First-principles data

rev-vdW-DF2 gives ordered CdS0.5Se0.5 (space group P-4m2, no. 115) (+1% uniaxial strain along [001]) a hole effective mass (harmonic mean over directions) of 0.178 m_0, a strain energy Es of 0.204 meV per atom and a uniaxial stress (+ tensile, − compressive) of 0.240 GPa.